First-principles data

## potassium lithium protactinium sulfide K₄LiPa₃S₈ (No. 166)
r2SCAN+rVV10 results
formation energy per atom: -1.75 eV atom⁻¹

## Ce3Hf2ZrP6 (C2/m)
DFT-r2SCAN results
formation energy per atom: -1.61 eV atom⁻¹

## Tl2Cr2VSe6 (C2/m)
DFT-r2SCAN results
formation energy per atom: -0.75 eV atom⁻¹

## potassium thallium tungsten oxide KTlW₂O₈ (No. 15)
DFT-r2SCAN results
formation energy per atom: -2.05 eV atom⁻¹